(111) L12 Ag₃Mg surface, 4.8 Å film; PBE+D3(BJ) (remark: doubtful: the k-mesh, or the interpolation on it, may be too coarse); density of states within about 0.2 eV of the Fermi level: 0.346 states/eV per atom
TiS₂ [P6₃/mmc, hexagonal]; GGA-PBE (remark: doubtful); density of states within about 0.2 eV of the Fermi level: 0.290 states/eV per atom
LiCaMg₂ [P4/mmm, tetragonal]; GGA-PBEsol (remark: doubtful); density of states within about 0.2 eV of the Fermi level: 0.564 states/eV per atom
Ga₂NAs [P3m1, trigonal]; r²SCAN; density of states within about 0.2 eV of the Fermi level: 0.104 states/eV per atom
PbSi₂Ge₃ [Imm2, orthorhombic]; AM05; density of states within about 0.2 eV of the Fermi level: 0.051 states/eV per atom
ZrSeTe [P3m1, trigonal], 2D form, 3 layers; DFT-LDA; density of states within about 0.2 eV of the Fermi level: 0.237 states/eV per atom
(10-11) corundum-type Ti₂O₃ surface [R-3c, rhombohedral], 8.3 Å film; PBE+U; density of states within about 0.2 eV of the Fermi level: 0.268 states/eV per atom
(110) GdYN₂ surface [P4/mmm, tetragonal], 4.9 Å film; GGA-PBEsol; density of states within about 0.2 eV of the Fermi level: 0.017 states/eV per atom; largest spin moment on one atom: 6.780 μB
(001) B20 AuBe surface, 4.7 Å film; GGA-PBEsol; density of states within about 0.2 eV of the Fermi level: 0.379 states/eV per atom
TiAl [Pmmm], (110) surface, 7.1 Å film; DFT-LDA; density of states within about 0.2 eV of the Fermi level: 1.122 states/eV per atom
VN [P63/mmc], (10-10) surface, 9.5 Å film; DFT-LDA; density of states within about 0.2 eV of the Fermi level: 0.617 states/eV per atom
(11-20) In surface [R-3m, rhombohedral], 9.0 Å film; GGA-PBE; density of states within about 0.2 eV of the Fermi level: 0.479 states/eV per atom
(10-10) Ti₂CO surface [R-3m, rhombohedral], 3.5 Å film; GGA-PBEsol; density of states within about 0.2 eV of the Fermi level: 0.654 states/eV per atom
(100) Nb₂AsP surface [Imm2, orthorhombic], 6.7 Å film; PW91; density of states within about 0.2 eV of the Fermi level: 0.652 states/eV per atom
(110) Al surface [Fm-3m, cubic], 5.7 Å film; r²SCAN (remark: doubtful); density of states within about 0.2 eV of the Fermi level: 0.421 states/eV per atom
BaAg2As2 [I4/mmm], (100) surface, 6.7 Å film; GGA-PBE; density of states within about 0.2 eV of the Fermi level: 0.424 states/eV per atom
NbWTe₄ [Cm, monoclinic], 2D form, 2 layers; PBE+D3(BJ); density of states within about 0.2 eV of the Fermi level: 0.546 states/eV per atom
(010) Mo₂AsP surface [Pmc2₁, orthorhombic], 12.8 Å film; GGA-PBE; density of states within about 0.2 eV of the Fermi level: 0.629 states/eV per atom
(010) NbV surface [Cmmm, orthorhombic], 18.6 Å film; GGA-PBEsol; density of states within about 0.2 eV of the Fermi level: 1.487 states/eV per atom
HfZr2TaS8 [P2], sheet, 2 layers; PBE+D3(BJ); density of states within about 0.2 eV of the Fermi level: 0.336 states/eV per atom
CoCuO4 [Cmmm]; GGA-PBEsol; density of states within about 0.2 eV of the Fermi level: 0.710 states/eV per atom; spin polarisation near the Fermi level: -16.70 %; largest spin moment on one atom: 0.906 μB
(10-10) Ti₂HfCN₂ surface [P-3m1, trigonal], 5.4 Å film; GGA-PBEsol; density of states within about 0.2 eV of the Fermi level: 0.534 states/eV per atom
(001) TiGeSi surface [C2/c, monoclinic], 10.8 Å film; GGA-PBE; density of states within about 0.2 eV of the Fermi level: 0.660 states/eV per atom
VB2, (11-20) film, about 8 Å thick, with Ta for the outermost V; WC; density of states within about 0.2 eV of the Fermi level: 0.257 states/eV per atom